Computed values

Formula	Space group	System	Functional	Remark	Result
amorphous In2O3 (a-In2O3)	-	O atom (bonded to 3 In; 2.92 Å from the defect) at an O vacancy holding one H (charge -1; as H on metal; the missing O was bonded to 3 In; nearest metals In at 1.8 Å, In at 1.9 Å, In at 2.2 Å, In at 3.5 Å and In at 3.5 Å)	LAK on r2SCAN geometries	such values missed their lab check; a learned potential made the glass; it may ionize in a larger cell; metals trap two of the electrons, and in HSE06 such forms are almost never as stable as charge +1	¹⁷O QCC (C_Q) 4.80 MHz
Al_3 cluster supported on a WSe2 monolayer	-	without surface reaction	DFT-PBEsol	the same calculation in r2SCAN+rVV10 missed its lab check	energy of the heaped or upright form less the flat-lying form 0.15 eV
GaSb-I	-	N incorporated on the Sb sublattice	r2SCAN+rVV10	-	nearest-neighbour N–Ga distance, charge state -2 2.05 Å; displacement of N from the lattice site in charge state -2 0.05 Å
β-Si3N4	P63/m	interstitial Zn	DFT-r2SCAN	the spin is unsure; a lower state may be missing	number of unpaired spins in charge state +2 0.0; number of unpaired spins in charge state +1 1; number of unpaired spins in charge state 0 0.0; number of unpaired spins in charge state -2 0.0; local magnetic moment on the Zn atom in charge state +1, within its PAW sphere 0.39 μB
amorphous gallium zinc oxide (1:1 Ga:Zn) with one O replaced by N	-	charge +1, as N bonded to an O, with O bonded to Ga at 1.95 Å, Zn at 1.98 Å, and N bonded to Ga at 1.90 Å, Zn at 1.92 Å, Zn at 2.01 Å	DFT-r2SCAN	a learned potential made the glass	length of the O–N bond 1.515 Å; highest defect-mode frequency in the harmonic, fixed-host approximation 800 1/cm; Bader charge of that O -0.89 e; Bader charge of that N -0.90 e
SiH adsorbed on the Ru(0001) surface	-	-	r2SCAN+rVV10//rev-vdW-DF2	the same calculation in rev-vdW-DF2 missed its lab check	formation energy ΔEf with respect to gaseous SiH4 and H2 -1.77 eV
hydroxylated monoclinic HfO2(-111), with 2.3 terminal OH and 2.3 bridging OH per nm²	-	C atom (bonded to 2 C and Si) of intact adsorbed SiPh(OMe)3, coverage 0.76 per nm²	r2SCAN on r2SCAN+rVV10 geometries	-	atoms-in-molecules (AIM) charge on C in the ground state -0.68 e; Bader charge of C with the core hole (hole charge included) -1.47 e; core-hole-induced increase in the adsorbate's Bader electron count (overestimates CT) 0.12
interstitial H in amorphous In-Ga-Zn oxide (In:Ga:Zn = 1:1:4)	-	charge -1, as a hydroxyl whose O is bonded to Zn at 1.96 Å, Zn at 1.99 Å, In at 2.21 Å, with the next O 1.72 Å from H	DFT-r2SCAN	a learned potential made the glass; this method's wavenumbers just missed their lab check	O-H stretching mode frequency (harmonic) 3373 1/cm; length of the O–H bond 0.979 Å; net atomic charge of H from Bader analysis 0.61 e